First-principles data

amorphous InGaZnO4 of low density (4.75 g/cm³), Ga atom (bonded to 4 O; 3.33 Å from the defect) at interstitial H (charge -1; as a hydroxyl; nearest metals Ga at 2.4 Å, Zn at 2.7 Å, In at 2.7 Å, In at 2.9 Å and Ga at 2.9 Å)
functional: LAK on r2SCAN geometries
remark: such values missed their lab check; a learned potential made the glass; it may ionize in a larger cell; metals trap two of the electrons, and in HSE06 such forms are almost never as stable as charge +1
⁷¹Ga quadrupolar coupling constant C_Q: -16.0 MHz

a-InGaO (In:Ga = 2:1), Ga atom (bonded to 4 O; 3.60 Å from the defect) at an O vacancy holding two H (charge +2; as one H on metal and a hydroxyl; the missing O was bonded to 3 In and 1 Ga; nearest metals In at 2.1 Å, Ga at 2.1 Å, In at 2.4 Å, In at 2.6 Å and In at 3.3 Å)
functional: LAK on r2SCAN geometries
remark: such values missed their lab check; a learned potential made the glass
⁷¹Ga quadrupolar coupling constant C_Q: 19.6 MHz

amorphous Ga2O3 (a-Ga2O3), Ga atom (bonded to 4 O; 3.84 Å from the defect) at an O vacancy (charge 0; the missing O was bonded to 3 Ga; nearest metals Ga at 1.5 Å, Ga at 1.7 Å, Ga at 2.0 Å, Ga at 2.8 Å and Ga at 3.1 Å)
functional: DFT (r2SCAN)
remark: such values missed their lab check; a learned potential made the glass
⁷¹Ga quadrupolar coupling constant C_Q: 3.2 MHz
quadrupole asymmetry parameter η: 0.64

amorphous 1:3:2 indium-gallium-zinc oxide, Ga atom (neighbours O at 1.83, 1.85, 1.97 and 2.23 Å; H at 1.56 Å; nearest metal Zn at 3.02 Å; 1.56 Å from the defect) at an O vacancy holding two H (charge 0; as two H on metals; the missing O was bonded to 2 Ga and 1 Zn; nearest metals Ga at 1.9 Å, Ga at 2.0 Å, Zn at 2.2 Å, Ga at 3.1 Å and Ga at 3.2 Å)
functional: HSE06 on r2SCAN geometries
remark: such values missed their lab check; a learned potential made the glass
⁷¹Ga quadrupolar coupling constant C_Q: 26.9 MHz
quadrupole asymmetry parameter η: 0.78

a-GaZnO (Ga:Zn = 1:2), Ga atom (with a share of the trapped electrons; neighbours O at 1.89, 1.89 and 1.98 Å; nearest metal Zn at 2.38 Å; 2.68 Å from the defect) at interstitial H (charge -1; as a hydroxyl; nearest metals Ga at 2.3 Å, Zn at 2.4 Å, Ga at 2.7 Å, Ga at 2.8 Å and Zn at 2.9 Å)
functional: HSE06 on r2SCAN geometries
remark: such values missed their lab check; a learned potential made the glass; metals trap two of the electrons, and in HSE06 such forms are almost never as stable as charge +1
⁷¹Ga quadrupolar coupling constant C_Q: -21.8 MHz
quadrupole asymmetry parameter η: 0.74

amorphous In-Ga-Zn oxide (In:Ga:Zn = 1:1:2), Ga atom (bonded to 4 O; 3.74 Å from the defect) at an O vacancy (charge 0; the missing O was bonded to 2 In and 2 Zn; nearest metals Zn at 1.7 Å, In at 2.2 Å, In at 2.6 Å, Zn at 3.0 Å and Ga at 3.1 Å)
functional: LAK on r2SCAN geometries
remark: such values missed their lab check; a learned potential made the glass
⁷¹Ga quadrupolar coupling constant C_Q: 21.7 MHz

amorphous In-Ga-Zn oxide (In:Ga:Zn = 1:2:1), Ga atom (bonded to 5 O; 2.92 Å from the defect) at interstitial H (charge -1; as H on metal; nearest metals Zn at 1.7 Å, Ga at 1.9 Å, Zn at 2.6 Å, Ga at 2.9 Å and In at 3.0 Å)
functional: DFT (r2SCAN)
remark: such values missed their lab check; a learned potential made the glass; usually not the lowest form at this charge; includes a lasting rearrangement of the glass
⁷¹Ga quadrupolar coupling constant C_Q: 15.3 MHz
quadrupole asymmetry parameter η: 0.38

amorphous In-Ga-Zn oxide (In:Ga:Zn = 3:1:1), Ga atom (bonded to 4 O; 3.21 Å from the defect) at an O vacancy (charge 0; the missing O was bonded to 2 In and 2 Zn; nearest metals In at 1.7 Å, Zn at 2.1 Å, In at 2.2 Å, Zn at 2.6 Å and Ga at 3.2 Å)
functional: HSE06 on r2SCAN geometries
remark: such values missed their lab check; a learned potential made the glass; the sign means little, as η is near 1
⁷¹Ga quadrupolar coupling constant C_Q: 10.0 MHz